First-principles data

CsCl-type LaAg (space group Pm-3m)
functional: r2SCAN meta-GGA
interband contribution to ε2 at 3 eV: 7.0
interband contribution to ε2 at 5 eV: 4.5

tetragonal LaScSb (space group P4/nmm)
functional: r2SCAN+rVV10
interband contribution to ε2 at 3 eV: 11
interband contribution to ε2 at 5 eV: 6.8

cubic LiRhZnSn (space group F-43m)
functional: r2SCAN meta-GGA
interband contribution to ε2 at 0.5 eV: 33
interband contribution to ε2 at 0.75 eV: 16
interband contribution to ε2 at 1 eV: 6.3
interband contribution to ε2 at 1.25 eV: 3.7
interband contribution to ε2 at 1.5 eV: 2.5
interband contribution to ε2 at 2 eV: 6.7

cubic PtBiAs (space group P213)
functional: r2SCAN meta-GGA
interband contribution to ε2 at 0.5 eV: 27
interband contribution to ε2 at 0.75 eV: 39
interband contribution to ε2 at 1 eV: 26
interband contribution to ε2 at 1.25 eV: 37
interband contribution to ε2 at 1.5 eV: 33
interband contribution to ε2 at 2 eV: 32

tetragonal V3Mn2Al (space group P4mm)
functional: r2SCAN meta-GGA
interband contribution to ε2 at 0.5 eV: 45
interband contribution to ε2 at 0.75 eV: 42
interband contribution to ε2 at 1 eV: 29
interband contribution to ε2 at 1.25 eV: 26
interband contribution to ε2 at 1.5 eV: 27
interband contribution to ε2 at 2 eV: 23

ScZr3Sn2C2 (space group P3m1)
functional: r2SCAN meta-GGA
interband contribution to ε2 at 0.5 eV: 39
interband contribution to ε2 at 0.75 eV: 33
interband contribution to ε2 at 1 eV: 27
interband contribution to ε2 at 1.25 eV: 20
interband contribution to ε2 at 1.5 eV: 18
interband contribution to ε2 at 2 eV: 18

tetragonal La2PdCu3Sn4 (space group P-4m2)
functional: r2SCAN meta-GGA
interband contribution to ε2 at 3 eV: 11
interband contribution to ε2 at 5 eV: 8.0

tetragonal Ta2NbIn (space group P4/mmm)
functional: r2SCAN meta-GGA
interband contribution to ε2 at 0.5 eV: 34
interband contribution to ε2 at 0.75 eV: 28
interband contribution to ε2 at 1 eV: 29
interband contribution to ε2 at 1.25 eV: 32
interband contribution to ε2 at 1.5 eV: 32
interband contribution to ε2 at 2 eV: 24

rhombohedral Sr2Zn7 (space group R-3m)
functional: r2SCAN meta-GGA
interband contribution to ε2 at 0.5 eV: 127
interband contribution to ε2 at 0.75 eV: 61
interband contribution to ε2 at 1 eV: 36
interband contribution to ε2 at 1.25 eV: 36
interband contribution to ε2 at 1.5 eV: 26
interband contribution to ε2 at 2 eV: 14

tetragonal ScNi4Cu8 (space group I4/mmm)
functional: r2SCAN meta-GGA
interband contribution to ε2 at 3 eV: 12
interband contribution to ε2 at 5 eV: 6.0

monoclinic Ag3Zn2 (space group C2/c)
functional: r2SCAN meta-GGA
interband contribution to ε2 at 0.5 eV: 63
interband contribution to ε2 at 0.75 eV: 29
interband contribution to ε2 at 1 eV: 18
interband contribution to ε2 at 1.25 eV: 15
interband contribution to ε2 at 1.5 eV: 11
interband contribution to ε2 at 2 eV: 7.5

tetragonal NpMn2Ge2 (space group I4/mmm)
functional: r2SCAN meta-GGA
interband contribution to ε2 at 3 eV: 12
interband contribution to ε2 at 5 eV: 9.6